Computed values

| Compound | Space group | Method | Result |
|---|---|---|---|
| cubic Zr4Zn2N | Fd-3m, no. 227 | r²SCAN | closest Zr–N contact distance 2.31 Å; closest Zr–Zn contact distance 2.73 Å |
| tetragonal ScNiBC | P4/nmm, no. 129 | r²SCAN | closest B–C contact distance 1.48 Å; closest Ni–B contact distance 2.05 Å; closest Sc–C contact distance 2.22 Å |
| orthorhombic Ba14SrPt | Amm2, no. 38 | r²SCAN | closest Ba–Pt contact distance 3.30 Å; nearest-neighbour spacing d(Ba–Ba) 3.94 Å; closest Ba–Sr contact distance 4.19 Å |
| monoclinic MnPd3Ag | P21/m, no. 11 | r²SCAN | closest Mn–Pd contact distance 2.71 Å; nearest-neighbour spacing d(Pd–Pd) 2.77 Å; closest Pd–Ag contact distance 2.78 Å |
| orthorhombic CuTa2O6 | Pmmm, no. 47 | r²SCAN | closest Ta–O contact distance 1.92 Å; closest Cu–O contact distance 1.95 Å |
| C14H16O4Se | C2/c | r2SCAN+rVV10 | closest C–H contact distance 1.09 Å; closest C–O contact distance 1.22 Å; nearest-neighbour spacing d(C–C) 1.34 Å; closest C–Se contact distance 1.95 Å |
| orthorhombic Y12Co5Bi | Immm, no. 71 | r²SCAN | nearest-neighbour spacing d(Co–Co) 2.16 Å; closest Y–Co contact distance 2.73 Å; closest Y–Bi contact distance 3.46 Å |
| triclinic KHg2VBr8 | P-1, no. 2 | r2SCAN+rVV10 | closest V–Br contact distance 2.48 Å; closest Hg–Br contact distance 2.55 Å; closest K–Br contact distance 3.17 Å |
| tetragonal CaSc4Pd5 | P4/mmm, no. 123 | r²SCAN | closest Sc–Pd contact distance 2.76 Å; closest Ca–Pd contact distance 3.15 Å |
| monoclinic Cu8Fe2O5(PO4)4 | C2/m, no. 12 | r2SCAN+U | closest P–O contact distance 1.52 Å; closest Cu–O contact distance 1.90 Å; closest Fe–O contact distance 1.98 Å |
| Sr3Ag2Bi3 | Cmcm | r2SCAN+rVV10 | closest Ag–Bi contact distance 2.88 Å; closest Sr–Ag contact distance 3.38 Å; closest Sr–Bi contact distance 3.38 Å |
| orthorhombic CaScZr2N4 | Imma, no. 74 | r²SCAN | closest Zr–N contact distance 2.23 Å; closest Sc–N contact distance 2.33 Å; closest Ca–N contact distance 2.39 Å |
| NaBaCuO2 | P2/c | r²SCAN | closest Cu–O contact distance 1.81 Å; closest Na–O contact distance 2.42 Å; closest Ba–O contact distance 2.72 Å |
| orthorhombic Fr2Ni3Se4 | Fmmm, no. 69 | r2SCAN+rVV10 | closest Ni–Se contact distance 2.32 Å; closest Fr–Se contact distance 3.62 Å |
| LaPt4Sn2 | I4/mcm | r²SCAN | closest Pt–Sn contact distance 2.67 Å; closest La–Pt contact distance 3.16 Å |
| tetragonal Li2InGaS4 | I-4, no. 82 | r²SCAN | closest Ga–S contact distance 2.29 Å; closest Li–S contact distance 2.42 Å; closest In–S contact distance 2.47 Å |
| trigonal CuNb4C2S4 | P3m1, no. 156 | r2SCAN+rVV10 | closest Cu–S contact distance 2.17 Å; closest Nb–C contact distance 2.22 Å; closest Nb–S contact distance 2.49 Å |
| orthorhombic Ba3Pd3Zn | Cmcm, no. 63 | r²SCAN | closest Pd–Zn contact distance 2.64 Å; nearest-neighbour spacing d(Pd–Pd) 2.82 Å; closest Ba–Pd contact distance 3.16 Å |
| Cs2ScF5 | P4/mmm | r²SCAN | closest Sc–F contact distance 1.99 Å; closest Cs–F contact distance 3.16 Å |
| triclinic RbCoFeF6 | P-1, no. 2 | r2SCAN+U | closest Fe–F contact distance 1.92 Å; closest Co–F contact distance 1.98 Å; closest Rb–F contact distance 2.89 Å |
| Cs2NaMnI6 | P-3m1 | r2SCAN+U+rVV10 | closest Mn–I contact distance 2.86 Å; closest Na–I contact distance 3.08 Å; closest Cs–I contact distance 4.02 Å |
| Ta15Nb | Cmmm | r²SCAN | closest Ta–Nb contact distance 2.85 Å; nearest-neighbour spacing d(Ta–Ta) 2.85 Å |
| hexagonal LaMnAl11O19 | P63mc, no. 186 | r2SCAN+U | closest Al–O contact distance 1.77 Å; closest Mn–O contact distance 1.97 Å; closest La–O contact distance 2.66 Å |
| Tl2ZrBr5F | I4mm | r2SCAN+rVV10 | closest Zr–F contact distance 1.94 Å; closest Zr–Br contact distance 2.62 Å; closest Tl–Br contact distance 3.56 Å |